First-principles data

| formula | symmetry | functional | ⟨q_Bader⟩(Rb) [e] | ⟨q_Bader⟩(Li) [e] | ⟨q_Bader⟩(Cd) [e] | ⟨q_Bader⟩(H) [e] |
|---|---|---|---|---|---|---|
| ordered Rb1.5Li0.5CdH4 | P-3m1, trigonal | r²SCAN | 0.81 | 0.90 | 0.53 | -0.55 |